Computed values

When InAl2GaP2Sb2 in P1 is calculated with DFT (PBEsol) (remark: doubtful), the average electron effective mass is 0.18 m_e.